Formula & System & Method & a [angstrom] & Lattice parameter c [angstrom] & Average distance from the dopant site to its 4 nearest neighbors [angstrom] & Relative variation of the volume per atom [%] \\
\hline
kesterite ZnCu$_{2}$GeTe$_{4}$ & $\mathrm{Pb_{Ge}}$ defect, 1 in every 4 substituted & r2SCAN meta-GGA & 6.065 & 12.07 & 2.890 & 2.075 \\